First-principles data

compound  system  method  remark  axial ⁹¹Zr hyperfine coupling b (A∥ = a + 2b) [MHz]
m-zirconium oxide  chlorine substitutional on oxygen next to a carbon substitutional on oxygen, charge 0, spin 1/2, on the O site with 4 Zr at a mean 2.21 Å and the O site with 3 Zr at a mean 2.09 Å, about C1 symmetry, nucleus: Zr with 6 O at 2.03 to 2.22 Å and 1 Cl at 2.44 Å, 4.71 Å from the atom with the most spin  HSE06  this charge is never the stable one; the isotropic part lacks core polarization  -2.42